Simulation summary

We ran a hydrogen-like model (on r²SCAN+rVV10's band mass) on a lithium atom occupying a zinc lattice site in ordered Cd0.5Zn0.5Te (I-42d, No. 122) (remark: a hydrogen-like estimate) and found that its acceptor ionization energy ΔE_A from the valence band edge is 0.05 eV and its depth of the defect's deepest level from the nearer band edge is 0.05 eV.

When Rh3CuZn4 (I4/mmm, No. 139) is calculated with RPBE (remark: −0.67 eV on another face), the RPBE-calculated ΔE_ads(H) − ΔE_ads(OH) is -0.46 eV.